Computed values

Q: What does r2SCAN+rVV10 give for Cu2GaAlTe4 [I-4, No. 82]?
A: The electrons per atom (filled shells, Cu 3d) is 9.8, the band centre from the valence band top (filled shells, Cu 3d) is -2.28 eV, the electrons per atom (filled shells, Ga 4s) is 1.2, the band centre from the valence band top (filled shells, Ga 4s) is -7.47 eV, the electrons per atom (filled shells, Ga 4p) is 1.9 and the electrons per atom (filled shells, Al 3p) is 1.8.

Q: What does HSE06 give for Ca2InGaS5 [Cmc21]?
A: The calculated least direct gap is 2.97 eV and the calculated band gap with spin-orbit coupling is 2.87 eV.

Task: estimate the r²SCAN result for TlCaF5 [C2/c].
Answer: volume 16.9 Å³/atom

Task: estimate the r²SCAN result for Rh2InSi [Cmcm].
Answer: volume 15.1 Å³/atom